{"compound": "tetragonal lithium tetrachlorogallate", "space_group": "I-4, no. 82", "method": "r2SCAN+rVV10", "distance to the next valence band [eV]": 0.00}
{"compound": "orthorhombic LiHgI", "space_group": "Cmcm, no. 63", "method": "r2SCAN+rVV10", "distance to the next valence band [eV]": 1.19}